Computed values

Q: What does MACE-MPA-0 (machine-learned potential) give for $\mathrm{In_{Ge}}$ (5-fold site) in ThIr$_{2}$Ge$_{2}$ (space group #67) (1 of 12 replaced)?
A: The substitution energy is 1.6 eV.

Q: What does r²SCANh give for $\mathrm{Rb_{Ba}}$ in BaAgCrTe$_{3}$ (space group #11) (1 of 4 replaced) (remark: doubtful: the moment doesn't fit the electron count, so bands are partly filled on this k-mesh)?
A: The theoretical max. energy gap near E$_{F}$ is 0.292 eV, the theoretical gap between the highest occupied and lowest unoccupied levels is 0.000 eV, the total spin moment m$_{s}$ of the cell is 11.5 Bohr magnetons and the largest local spin magnetic moment μ$_{spin}$ is 3.507 Bohr magnetons.